Computed values

## Ti2SnO4 (space group P-4, #81)
r²SCAN+U+rVV10 results
crystallographic density D_x: 4.72 g/cm3
energy relative to competing phases: 88 meV/atom
DOS at E_F: 0.07 per eV per atom